Simulation summary

[harmonic transition-state theory on r2SCAN+rVV10//rev-vdW-DF2] scission of surface-bound CH3N(C)CH2 into surface-bound CH3NC and CH2 on the Al/Co termination of CoAl(110) (remark: the same calculation in rev-vdW-DF2 missed its lab check on barriers; the energy of spin polarization is rev-vdW-DF2's; the program warned about an electronic state; the slab's lower magnetic state isn't used): log10 of the forward rate constant in s⁻¹ at 200 °C = 3.9, log10 of the forward rate constant in s⁻¹ at 300 °C = 5.6, log10 of the forward rate constant in s⁻¹ at 400 °C = 6.7, log10 k_b (s⁻¹ per site, unit coverages) at 300 °C = -1.4
[r²SCAN] O interstitial defect in a low-density amorphous InGaZnO4 network (4.75 g cm⁻³), charge 0, as a peroxide ion, with O bonded to Zn at 1.96 Å, Ga at 2.13 Å, and O bonded to Zn at 2.02 Å, In at 2.16 Å (remark: a learned potential made the glass): interatomic distance in the O–O bond = 1.484 Å, highest harmonic LVM wavenumber of the defect in a rigid host = 877 cm-1, Bader charge averaged over those O atoms = -0.70 e
[r2SCAN+rVV10] methyl-terminated amorphous SiO2 with residual OH (2.8 Si-CH3 and 1.4 OH per nm²), a model of SiOCH, reaction Mo(CO)6 → Mo(CO)5* + CO, in-plane cell area 1.45 nm² (remark: not checked against measurements; one patch of a glass that a learned potential made; the slab may have a lower form): reaction energy with the products still adsorbed, referenced to the separated reactants = 0.47 eV, reaction energy including product desorption, relative to the separated reactants = 0.64 eV, energy cost of desorbing the volatile by-product = 0.16 eV
[PBEsol] MoSi2 (moly disilicide), (3 2 -1) face, C11b structure, unreconstructed, vicinal to (110), third lowest-energy edge termination in PBEsol at midway chemical potentials, whose least coordinated atom is Mo with 5 neighbours, with 1 fewer Si atom per period than the crystal and its terraces would have (remark: not checked against measurements): work function φ = 3.89 eV
[transition-state theory on r2SCAN+rVV10] clean Ru(0001) surface, reaction RuO4 → RuO3* + O* at a full inhibitor layer of hexafluoroacetylacetone (enol) (bound by Hhfac → C5HO2F6* + ½ H2; 2.5 per nm²), surface cell area 1.57 nm², p = 10 Pa (remark: not checked against measurements; from a constrained structure, not a true saddle; the rate leaves out the wait in a deeper state, so may be far too fast; the top may be a constrained point on the way into the layer; with estimated vibrations): Arrhenius parameter E_a for the rate constant from the adsorbed state at 250 °C = 0.63 eV, log10 A (s⁻¹), reaction from the adsorbed state, 250 °C = 12.1, decadic logarithm of the rate coefficient in s⁻¹ for reaction out of the adsorbed state at 250 °C = 6.0, log10 of the reaction probability per impingement at T = 250 °C = -6.7
[ωB97X-D3(BJ)] reactant complex of the gas-phase abstraction Ru(cymene)(tmm) + OH → Ru(cyclo[C(C(CH3)2)CHCHC(CH3)CHCH])(tmm) + H2O, doublet; cymene: p-cymene, tmm: trimethylenemethane: entropy with respect to the infinitely separated reactants (298 K, 1 bar) = -126.5 J/(mol K), Ru–O distance for the extra bond between the two reactants = 1.93 Å, MBO(Ru–O) for the additional bond between reactants 1 and 2 = 0.87, sum of Hirshfeld atomic charges Σq over the fragment from reactant 1 = 0.28 e, net unpaired spin population on the atoms from the first reactant = 0.91
[HSE06 on r2SCAN geometries] a-In–Ga–Zn–O with cation ratio In:Ga:Zn = 4:2:3, Zn atom (bonded to 4 O; 3.11 Å from the defect) at an O vacancy holding one H (charge -1; as H on metal; the missing O was bonded to 3 In; nearest metals In at 1.7 Å, In at 2.1 Å, In at 2.3 Å, Ga at 3.0 Å and Zn at 3.1 Å) (remark: such values missed their lab check; a learned potential made the glass; it may ionize in a larger cell; metals trap two of the electrons, and in HSE06 such forms are almost never as stable as charge +1): QCC C_Q for Zn-67 = 25.7 MHz
[RPBE on r2SCAN geometries] Nb2N (niobium subnitride) (P-31m), Ni dissolved, rich limits from the elemental reference phases or the onset of spontaneous vacancy formation, neglecting secondary compound phases (remark: the same calculation in r2SCAN missed its lab check): activation energy for Nb-vacancy-mediated diffusion at equilibrium under Nb-rich conditions, referenced to the most stable site = 5.11 eV, equilibrium activation energy Q for diffusion via Nb vacancies in the N-rich limit, measured from its lowest-energy site = 3.89 eV
[HSE06] V-doped t-Hf0.5Zr0.5O2 (P42/nmc) with 12.5% of cation sites substituted and 3.12% of cation sites vacant for charge compensation, fully relaxed Zr14Hf13V4O64 supercell, one special quasi-random structure (remark: not checked against measurements; the tetragonal cell is distorted, and is tetragonal only on average): computed bandgap energy (counting any defect levels) = 3.83 eV
[RPBE + defect scattering theory] Ta (Im-3m), interstitial F: Δρ_0/c in the dilute limit = 5.31 μΩ cm per at.%
[r2SCAN+rVV10] SiBr4 adsorbed on Si0.5Ge0.5(100)-(2×1), with one H on each dimer atom, coverage 0.82 per nm², intact (remark: one random arrangement of the alloy): E_def(surface) = 0.01 eV, adsorbate deformation energy = 0.00 eV, interaction energy (E_int) of the distorted fragments, adsorbate and surface = -0.39 eV, dispersion component of the adsorption energy from the nonlocal correlation functional = -0.33 eV, ZPE change on adsorption = 0.01 eV, top harmonic vibrational wavenumber of the adsorbate = 485 cm-1
[r2SCAN+rVV10] Sc-doped wurtzite GaN with Sc on 33.3% of cation sites, (0001) film, -2% biaxial strain, one Ga32Sc16N48 SQS, single-domain: piezoelectric tensor component e33 at fixed internal coordinates = -1.00 C m⁻², e33^int = 2.09 C m⁻², clamped-ion elastic stiffness constant c33 = 385 GPa